Computed values

crystal	system	method	remark	vertical IE [eV]	IE_ad [eV]	vertical electron affinity (VEA) [eV]	adiabatic electron affinity [eV]	vertical detachment energy of the anion [eV]
gaseous MoHCl2	name: dichlorohydridomolybdenum	ωB97M-V//ωB97X-D3(BJ)	not checked against measurements	9.07	8.84	1.78	2.46	2.89
gaseous MgCl(SMe)	name: chloro(methanethiolato)magnesium	PBE0-D3(BJ)//ωB97X-D3(BJ)	not checked against measurements	8.98	8.72	0.36	1.07	1.73